First-principles data

crystal & space group & method & density of states effective mass for electrons [m0] & conduction-band effective DOS at 300 K [per cm³] & E_CB2 − E_CB1 [eV] & effective hole mass [m0] & hole density-of-states effective mass [m0] & effective density of states in the valence band at 300 K [per cm³] \\
\hline
cubic TlRbCs2F6 & Fm-3m, no. 225 & r2SCAN & 0.77 & 1.7e+19 & 3.41 & 2.4 & 15 & 1.5e+21 \\